Simulation summary

We ran r²SCAN on the point defect Li_Pt (4-fold site) in jacutingaite (HgPt₂Se₃) (substituted fraction x = 1/12) and found that its substitution energy is 0.26 eV.
We ran MACE-MPA-0 (machine-learned potential) on the point defect Al_Sn in ReSnS₃Se (P3m1) (substituted fraction x = 1/4) (remark: doubtful: it includes the strain energy of another functional's geometry) and found that its substitution energy is -1.89 eV.